Formula	Symmetry	Case	Theory	Remark	Result
short-circuited Pt(001)/BaTiO3(001)/Pt(001) capacitor with a tetragonal P4mm film	-	17-cation-plane film, BaO-ended, fcc Pt epitaxially strained to the film, abrupt interfaces, one polar domain, outermost cation layer at the top interface 100 % Sr, positive bound charge at the top interface	r2SCAN+rVV10	not checked against measurements	internal electric field along the film normal (positive along the polarization) -0.3 MV/cm
clean Mo(110)	-	one impact of a neutral 35 eV Ar atom, impinging along the normal, 0.1 Å off the middle of the widest gap between top atoms, lateral distances 1.56 Å and 1.72 Å to two Mo atoms at the top, 0 K slab, when the force on the projectile peaks	r2SCAN molecular dynamics	one trajectory, not a mean	instantaneous force on the projectile 30.9 eV/Å; separation between the projectile and its nearest Mo neighbour 1.69 Å; depth of the impinging particle referenced to the topmost atom of the host (positive downwards) 0.62 Å; E_kin,proj 1.33 eV
hexagonal GaN	P63mc	N knock-on, wurtzite phase, primary knock-on atom with 4 Ga nearest neighbors, 192-atom simulation cell, T = 0 K, initial velocity along [0.45 -1 0.55 0.56], 32° from the vector to a nearest neighbor, aimed 1.0 Å wide of the Ga atom 1.6 Å ahead, one 15.7 eV recoil event	r2SCAN molecular dynamics	-	excess potential energy over the defect-free crystal at t = 294.04 fs 11.37 eV; excess potential energy over the defect-free crystal at t = 439.57 fs 10.14 eV
w-AlN	-	complex of germanium substituting for aluminum and carbon substituting for nitrogen, q = 0, point group Cs	r2SCAN meta-GGA	-	d(C–Ge) at the defect 1.847 Å; total spin magnetic moment 0 Bohr magnetons
Pb adatom on Ti(0001)	-	-	transition-state theory on RPBE with PBEsol's prefactor	the same calculation in r2SCAN+rVV10 missed its lab check on barriers; only a scale, as the barrier is under 3 kT	surface-diffusion hop rate per path, lowest-barrier direction, 25 °C 3.5e+10 s⁻¹; surface-diffusion hop rate per path, lowest-barrier direction, 100 °C 5.2e+10 s⁻¹; surface-diffusion hop rate per path, lowest-barrier direction, 250 °C 8.3e+10 s⁻¹; surface-diffusion hop rate per path, lowest-barrier direction, 400 °C 1.1e+11 s⁻¹
amorphous In-Ga oxide (In:Ga = 1:1)	-	O atom (neighbours Ga at 2.00 Å (which has 6 O), Ga at 2.01 Å (5 O), In at 2.09 Å (4 O), In at 2.36 Å (6 O)), defect-free, quenched sample 6	LAK ΔSCF on r2SCAN geometries	not checked against measurements; a learned potential made the glass	O 1s core-level binding energy shift relative to the O average in the defect-free film -0.03 eV
clean W(110)	-	N atom (bonded to N and O, and to 2 W of the surface) of intact adsorbed N2O, coverage = 0.88/nm2	r2SCAN ΔSCF on r2SCAN+rVV10 geometries	not checked against measurements; at best metastable, as a reacted form is lower	core-level N 1s binding-energy shift (relative to N bonded to N and O in gaseous N2O, after adding the adsorbate-free surface's work function) -7.82 eV; initial-state part of the N 1s shift (relative to N bonded to N and O in gaseous N2O, after adding the adsorbate-free surface's work function) -2.21 eV; final-state (screening) part of the N 1s shift (relative to N bonded to N and O in gaseous N2O, after adding the adsorbate-free surface's work function) -5.61 eV
InGaZnO4 (amorphous, quench rate = 270 K/ps)	-	O atom (of a hydroxyl; neighbours In at 2.15 Å (which has 5 O), In at 2.19 Å (6 O); H at 0.972 Å; 0.97 Å from the defect) at interstitial H (charge +1; as a hydroxyl; nearest metals Zn at 2.6 Å, In at 2.6 Å, In at 2.7 Å, Ga at 3.4 Å and Ga at 3.4 Å), 1 eV smearing, energy calibration from the experimental ZnO peak position	r2SCAN with half a core hole	such values missed their lab check; a learned potential made the glass	photon energy at which the O K-edge absorption cross section first reaches 0.25 Mb 533.48 eV; center of gravity of the O K-edge absorption from 528 to 548 eV 539.60 eV; O K-edge XANES peak energy (peak 1 of 2) 536.8 eV; energy of the 2nd of 2 maxima in the oxygen K-edge X-ray absorption spectrum 544.3 eV
reaction TiCp2* → Ti(Cp)* + (Cp)* on Si-terminated C49-TiSi2(021) (axes a < c < b)	-	-	harmonic transition-state theory on rev-vdW-DF2	this method missed its lab check on barriers; the surface itself rearranges	log10(k1/s⁻¹), forward step, T = 200 °C 5.9; log10(k1/s⁻¹), forward step, T = 300 °C 7.3; log10(k1/s⁻¹), forward step, T = 400 °C 8.3
cubic Ta	Im-3m	P bound to a monovacancy, P coordinated by 14 Ta	r2SCAN meta-GGA	rough, from a coarse k-mesh	relaxation volume ΔV_rel -5.2 Å^3
gaseous CrO2(OH)(OtBu)⁻	-	doublet, anion of: (tert-butoxo)(hydroxo)dioxochromium	ωB97X-D3(BJ)	-	vibrational zero-point energy 3.979 eV
amorphous Ga-Zn-O with Ga:Zn = 5:1	-	O atom (bonded to 3 Ga; 3.30 Å from the defect) at an O vacancy (charge +2; the missing O was bonded to 3 Ga; nearest metals Ga at 1.8 Å, Ga at 2.0 Å, Ga at 2.4 Å, Ga at 3.2 Å and Ga at 3.2 Å)	r2SCAN meta-GGA	such values missed their lab check; a learned potential made the glass	¹⁷O quadrupolar coupling constant C_Q 5.68 MHz; asymmetry ηQ of the quadrupole coupling tensor 0.12